Experiment gives GaP0.2As0.8 (alloy, F-43m) a band gap of 1.67 eV (polycrystal, 1e+17 carriers per cm³, 300 K, direct, electroreflectance). Calculations on Ga₅PAs₄ (Imm2) with HSE03 yield a computed smallest direct gap of 1.472 eV.
Calculations on Sn₄Pd₅Ag₃Zr₄ (P-43m) with r2SCAN yield a volume of 18.5 Å³ per atom.